Simulation summary

At the DFT-r2SCAN level, low-temperature LaIr₂Si₂(104) shows a surface formation energy of 1.61 J m⁻².

At the r2SCANh level, Ga26AlN27 (space group Fm-3m) shows a magnetic moment per atom of 0.00 μB/atom.

At the DFT-r2SCAN level, Zr₁₆FeSi₇ (space group I422) shows a calculated band-gap energy of 0.00 eV.

According to DFT-HSE06, spinel cadmium aluminum oxide has a calculated band-gap energy of 4.48 eV.

According to r2SCAN+rVV10, Mg₂Ga₂SeS₄ (space group P-3m1) has a density ρ of 3.54 g/cm³, a formation energy with respect to competing phases of 42 meV atom⁻¹ and a cohesion energy of 3.91 eV atom⁻¹.

At the r2SCAN+rVV10 level, MgHgSe₂(010) (space group Pmn2₁) shows a χ (semilocal DFT) of 5.11 eV and a semilocal IP of 5.97 eV.

According to DFT-r2SCAN, the (112) surface of Sr2Pd3Sb3 (space group Immm) has an electron work function of 3.88 eV.

At the the study of doping limits (r2SCAN+rVV10, against HSE06's band edges) level, chalcopyrite cadmium silicon diarsenide shows a CBM energy minus n-type Fermi-level pinning energy of 0.12 eV and a VBM-referenced Fermi energy at the hole-doping limit of -0.35 eV.

According to DFT-r2SCAN, Hf₃N (space group R-3c) has a shear modulus μ of 88 GPa and a Young's modulus of 222 GPa.

At the r2SCAN+rVV10 level, the (10-10) surface plane of cadmium(II) selenide (CdSe) (space group P6₃mc) shows a VBM depth below vacuum of 4.71 eV. As measured, CdSe (wurtzite, P63mc) has an ionisation energy of 6.5 eV.

According to the study of doping limits (r2SCAN+rVV10, against HSE06's band edges), CdIn4Sb4S (space group Cm) has a VBM-referenced Fermi energy at the hole-doping limit of -0.06 eV and a CBM energy minus n-type Fermi-level pinning energy of -0.30 eV.

According to r2SCAN with the RPA's correction, v_Li× in half-Heusler LiMgP has a lithium vacancy energy E_vac with the random-phase approximation (RPA) correction of 2.68 eV.

According to r2SCAN+DMFT at 600 K with a fixed double counting, Hf₃MnN (space group Cmcm) (double counting: fixed, kelvin: 600) has a relative DMFT spectral weight of the magnetic ions at the poorer gap edge (taken as 0 for no gap or a gap set by a wide band) of 0.00 %.

At the r2SCAN+rVV10 level, La₃AlCl₃ (space group Pm-3m) shows a formation energy per atom of -1.79 eV atom⁻¹.

At the DFT-HSE06 level, Ni₂HTeO₆ (space group P1) shows a calculated band-gap energy of 2.28 eV.

At the DFT-r2SCAN level, manganese tetraphosphide (MnP₄) (space group C2/c) shows a formation energy per atom of -0.32 eV atom⁻¹.